Calculated properties

Calculations on MgCd2ZnTe4 (space group Pmm2) with AM05 yield a formation energy from the elements of -0.4 eV per atom. Calculations on Mo3ReS8 (space group Imm2) with r²SCAN+D3(BJ) yield a formation energy from the elements of -0.9 eV per atom.